an Al₅GaSb₆(010) slab (Cm) (d_slab = 13.2 Å) was studied in PBE+D3(BJ), where its ionisation energy equals 4.60 eV.
an InGaNSb(112̄0) slab (R3m) (d_slab = 7.8 Å) was studied in PW91, where its ionisation energy equals 4.40 eV.
Within HSE06@PBE, the (110) surface of In2Si2O7 (C2/m) (10.4 Å film) is found to have an ionisation energy of 8.68 eV.
A sheet of Zn₂PbGeO₄ was studied in LDA (remark: doubtful), where its ionisation energy equals 4.56 eV.
Experiment gives HgSe (F-43m) an ionisation energy of 5.8 eV (photoelectric threshold). Within WC, a zinc-blende HgSe(110) slab (d_slab = 6.6 Å) is found to have an ionisation energy of 5.32 eV.
Within r²SCAN, a Na₂TeO₃(100) slab (Pma2) (d_slab = 21.2 Å) is found to have an ionisation energy of 4.20 eV.
The (101) surface of BaSrCl4 (P4/mmm) (8.2 Å film) was studied in PBE, where its ionisation energy equals 7.05 eV.
A sheet of ZnI₂ (P4₂/nmc) (N = 3 layers) was studied in rVV10, where its ionisation energy equals 6.00 eV.
A sheet of Pb₄TeSe₃ was studied in rev-vdW-DF2 (remark: doubtful), where its ionisation energy equals 4.45 eV.
Within PW91, an InGa₂N₃(100) slab (Cmc2₁) (d_slab = 9.9 Å) is found to have an ionisation energy of 6.19 eV.
Within PW91, a rock-salt ScN(001) slab (d_slab = 4.5 Å) is found to have an ionisation energy of 3.13 eV.
a GaAlP₂(112̄0) slab (R3m) (d_slab = 7.7 Å) was studied in PBEsol, where its ionisation energy equals 5.58 eV.